CsInO2 in R-3m, rhombohedral, carriers: electrons by a model fitted to full electron-phonon transport (PBEsol, on bands fitted to HSE06's) -> best power factor with electrons, as a mean over directions, by a model fitted to full matrix elements 2.6 μW/(cm K²)
Rb2ScInO4 in P2/m, monoclinic, carriers: electrons by a model fitted to full electron-phonon transport (PBEsol, on bands fitted to HSE06's) -> best power factor with electrons, as a mean over directions, by a model fitted to full matrix elements 2.6 μW/(cm K²)
K2LiP in Cmcm, orthorhombic by a model fitted to full electron-phonon transport (PBEsol, on bands fitted to HSE06's) -> best power factor with electrons, as a mean over directions, by a model fitted to full matrix elements 3.1 μW/(cm K²)
CsKCdPb in P21/m, monoclinic, carriers: electrons by a model fitted to full electron-phonon transport (PBEsol, on bands fitted to HSE06's, with spin-orbit coupling) -> best power factor with electrons, as a mean over directions, by a model fitted to full matrix elements 12 μW/(cm K²)
KNbSe2 in P63/mmc, hexagonal by a model fitted to full electron-phonon transport (PBEsol, on bands fitted to HSE06's, with spin-orbit coupling) -> best power factor with electrons, as a mean over directions, by a model fitted to full matrix elements 44 μW/(cm K²)
rocksalt zinc oxide, carriers: electrons by a model fitted to full electron-phonon transport (PBEsol, on bands fitted to HSE06's) -> best power factor with electrons, as a mean over directions, by a model fitted to full matrix elements 4.9 μW/(cm K²)
rocksalt barium telluride in Fm-3m, cubic, carriers: electrons by a model fitted to full electron-phonon transport (PBEsol, on bands fitted to HSE06's, with spin-orbit coupling) -> best power factor with electrons, as a mean over directions, by a model fitted to full matrix elements 8.9 μW/(cm K²)
TlLaCd2Se4 in P-3m1, carriers: electrons by a model fitted to full electron-phonon transport (PBEsol, on bands fitted to HSE06's) -> best power factor with electrons, as a mean over directions, by a model fitted to full matrix elements 3.9 μW/(cm K²)
Na2CdO2 in I4/mmm, tetragonal, carriers: electrons by a model fitted to full electron-phonon transport (PBEsol, on bands fitted to HSE06's) -> best power factor with electrons, as a mean over directions, by a model fitted to full matrix elements 2.9 μW/(cm K²)
lead(II) iodide in P63/mmc, hexagonal, carriers: electrons by a model fitted to full electron-phonon transport (PBEsol, on bands fitted to HSE06's, with spin-orbit coupling) -> best power factor with electrons, as a mean over directions, by a model fitted to full matrix elements 2.8 μW/(cm K²)
Pb2SeBr2 in P-3m1, trigonal, carriers: electrons by a model fitted to full electron-phonon transport (PBEsol, on bands fitted to HSE06's, with spin-orbit coupling) -> best power factor with electrons, as a mean over directions, by a model fitted to full matrix elements 3.3 μW/(cm K²)